Crystal	Symmetry	Theory	Calculated smallest direct band-gap energy E$_{g}$,dir [eV]
MgPa$_{2}$O$_{6}$	Immm	r2SCAN+U	3.14
K$_{2}$Sr$_{8}$O$_{9}$	R$\bar{3}$m	HSE06 hybrid DFT	1.35